First-principles data

Sn4S2SeTe [I-4m2], at 1.5 GPa | PBEsol | computed band-gap energy 0.00 eV
ScNiSn [P63mc] | HSE06 | computed band-gap energy 0.00 eV
ScAlN2 [P4/mmm], -2.4% biaxial strain parallel to (001) | MGGAC | computed band-gap energy 1.32 eV
chalcopyrite MgSiP2, at 1.5 GPa | BEEF-vdW | computed band-gap energy 1.52 eV; vs experimental value: MgSiP2 (chalcopyrite, I-42d) at ambient pressure: band gap = 2.03 eV (298 K, pseudodirect, E perpendicular to c, photoconductivity)